Calculated properties

Formula; Space group; Case; Method; Remark; Result
CdSiN2; Pna2_1; In_Cd; a hydrogen-like model (on r2SCAN's band mass); a hydrogen-like estimate; "depth of the defect donor level from the conduction band edge (HSE06 hybrid functional) 0.04 eV; deepest defect energy level above the VBM or below the CBM, whichever is closer (DFT-HSE06) 0.04 eV"
PtSeS (01-13) surface; P3m1; -; r2SCAN+D4; may be polar; surface energy γ 0.64 J/m²
NbWNi6; Pmm2; (001) surface; the study of a molecule's splitting in DFT (r2SCAN, on a path from the gas that only a learned potential relaxed); on the second side of (001); DFT-r2SCAN reaction barrier for H2S dissociation starting from the free molecule and clean surface 0.00 eV
Y7Pt3; P6_3mc; -; r2SCAN; -; volume 26.9 A^3/atom
Ta4N5; I4/m; species: O2; r2SCAN; -; "−ΔE_rxn for O2 uptake 7.64 eV per molecule; O2 uptake by weight in the first reaction step 5.0 %"
BaSn2P2; R-3m; -; the study of doping limits (r2SCAN+rVV10, against HSE06's band edges); -; "n-type doping limit below the conduction band minimum 0.22 eV; E_pin(p-type) − E_VBM -1.57 eV"
UNiB4; I4/mmm; -; r2SCAN; -; magnetization M 0.00 Bohr magnetons per atom
Y3TaN4; Cmmm; B_i; r2SCAN; -; "binding energy of a single interstitial B atom -2.58 eV; ΔV on adding one B atom 19.7 Å3; change in total magnetization of the cell upon insertion of one B atom 0.00 Bohr magnetons"